According to r2SCAN on r2SCAN+rVV10 geometries, a surface Cu atom (bonded to H and 9 Cu; level with the adsorbate-free surface's top heavy atom; one of 3 alike) beside adsorbed atomic H on bare Cu(111) (coverage 1.14 per nm²) has a ground-state Bader charge of Cu of 0.07 e and a QTAIM charge of Cu in the presence of the core hole, including the hole's charge of 0.56 e.